- monoclinic Na$_4$B$_2$O$_5$ (C2/c, #15), holes in the valence band: HSE06+SOC (remark: The holes are so heavy that they may hop rather than move in bands, which the calculation assumes) absolute Seebeck coefficient S(T = 300 K) at doping level N = 1e+18 cm⁻³ 835 μV K⁻¹, absolute Seebeck coefficient S(T = 300 K) at doping level N = 1e+19 cm⁻³ 637 μV K⁻¹, absolute Seebeck coefficient S(T = 300 K) at doping level N = 1e+20 cm⁻³ 438 μV K⁻¹, absolute Seebeck coefficient S(T = 300 K) at doping level N = 1e+21 cm⁻³ 239 μV K⁻¹
- rhombohedral silver gold selenide (Ag$_3$AuSe$_2$) (R32, #155): r2SCAN average ion-clamped dielectric constant 11.63
- hexagonal cerium beryllium chromium sulfide (Ce$_3$BeCrS$_7$) (P6$_3$, #173), 300 K: r2SCAN lattice contribution to the thermal conductivity parallel to a 1.9 W/m-K, lattice thermal conductivity along the b axis 1.9 W/m-K, lattice part of the thermal conductivity along c 3.6 W/m-K
- monoclinic ordered Ga$_{0.25}$Al$_{0.75}$N (Cm, #8), Ga(2p3/2) photoemission peak: HSE06 binding energy E$_B$ (E$_{VBM}$ = 0) 1112.00 eV
- rhombohedral zinc aluminum sulfide (Zn$_3$Al$_2$S$_6$) (R3, #146), holes in the valence band: HSE06+SOC absolute Seebeck coefficient S(T = 900 K) at doping level N = 1e+18 cm⁻³ 731 μV K⁻¹, absolute Seebeck coefficient S(T = 900 K) at doping level N = 1e+19 cm⁻³ 533 μV K⁻¹, absolute Seebeck coefficient S(T = 900 K) at doping level N = 1e+20 cm⁻³ 336 μV K⁻¹, absolute Seebeck coefficient S(T = 900 K) at doping level N = 1e+21 cm⁻³ 148 μV K⁻¹
- Zn2SnSe4 (I-4): r2SCAN and r2SCAN+rVV10 (remark: signs depend on the cell's orientation) Pockels tensor component r$_{41}$ (electronic part) 3.89 pm/V, Pockels tensor component r$_{63}$ (electronic part) 3.92 pm/V, Pockels tensor component r$_{51}$ (electronic part) 0.66 pm/V, Pockels tensor component r$_{13}$ (electronic part) 0.67 pm/V
- phenacite-type zinc germanate, 300 K: r2SCAN 50% thermal conductivity accumulation frequency 49 cm-1, 90% thermal conductivity accumulation frequency 115 cm-1
- monoclinic CuV(PO$_4$)$_2$ (P2$_1$/m, #11), 600 K: r2SCAN cubic-to-harmonic force ratio in percent at classical thermal displacements 19, percentage contribution of four-phonon processes to the scattering of heat-carrying phonons 16, off-diagonal contribution to lattice thermal conductivity in percent 18